DFT results

Task: estimate the r2SCAN meta-GGA result for an In atom (bonded to 6 O at 2.13 to 2.22 Å) in a-InGaZnO (In:Ga:Zn = 4:1:1) (pristine, quenched model 2) (remark: such values missed their lab check, which had only other elements; a learned potential made the glass).
Answer: ¹¹⁵In nuclear quadrupole coupling constant (C_Q) 118 MHz and quadrupolar asymmetry parameter ηQ 0.37